Mn segregated at the Σ5 (210)[001] symmetric tilt grain boundary in fcc Cu, substituting on the most open Cu site, one solute atom per 0.86 nm² / r²SCAN (remark: this method missed its lab check) / ΔE_seg (bulk Cu substitutional reference, negative = exothermic segregation) -0.30 eV
P segregant at the N-terminated Cu(111)/TiN(111) coincidence interface, substituting for Cu 0.8 Å from the interface plane, one solute atom per 0.66 nm², matched at 4:3 surface cells, rotated by 30°, TiN strained by -2.4% and -2.4% / r²SCAN (remark: not checked against measurements; an idealized interface, with no sites tried inside the TiN) / ΔE_seg (bulk Cu substitutional reference, negative = exothermic segregation) 0.55 eV